Calculated properties

InGaZnO4 (R3m) doped with titanium to 4.9×10²⁰ atoms/cm³ (4% of the indium sites), crystal with separate Ga and Zn layers, neutral dopants in a periodic supercell, undoped r2SCAN lattice parameters, without SOC
functional: LAK on r2SCAN geometries
remark: not checked against measurements
band centre of the lowest Ti d band within the conduction band, measured from the valence band maximum: 2.97 eV
minimum energy of the lowest Ti d level in the CB, measured from the valence band maximum: 2.87 eV
E_top − E_VBM of the lowest Ti d resonance in the conduction band: 3.01 eV
occupation of the lowest Ti d level in the conduction band: 0.0 %
percentage of the lowest Ti d level in the conduction band residing on Ti: 82 %